Computed values

Formula  Symmetry  System  Theory  Remark  Result  measured
Zr₃Ti₄N₇  Immm, no. 71  biaxial ε∥ = -3%, (100) plane  r2SCAN meta-GGA  -  D(E) averaged from about 0.4 eV below to about 0.4 eV above EF 0.369 states/eV per atom  -
NbWIr₂O₈  Pm, no. 6  -  vdW-DF  -  E_f -1.7 eV per atom  -
Pb₃Cd₂Se₅  C2/m, no. 12  biaxial ε∥ = -2%, (001) plane  r2SCAN meta-GGA  -  theoretical direct gap Eg,dir 1.253 eV  -
Ga₃Al₂InN₆  P31m, no. 157  -  PET-OMat-S (machine-learned potential)  -  C44 91.03 GPa; Poisson's ratio (Hill) 0.242; empirical Vickers hardness estimate 15.62 GPa; longitudinal wave speed cL in a polycrystal 7.541 km/s; vt (polycrystal) 4.400 km/s; θD from the mean sound velocity 635.3 K  -
KRbSn₂O₃  R-3m, no. 166  -  GGA-PBEsol  -  average volume per atom 22 Å³/atom  -
TaHfW₂N₄  Cm, no. 8  -  GGA-PBEsol  -  E_f -1.0 eV per atom  -
MnCuAg₂  P4/mmm, no. 123  -  GGA-PBE  not the ground state  E_f 0.2 eV per atom  -
tetragonal dimanganese antimonide  P4/nmm, no. 129  biaxial ε∥ = -2.4%, (001) plane  GGA-PBE  -  net magnetic moment μ 0.0 μB per atom  unstrained Mn2Sb (P4/nmm): saturation moment per atom = 0.633 μB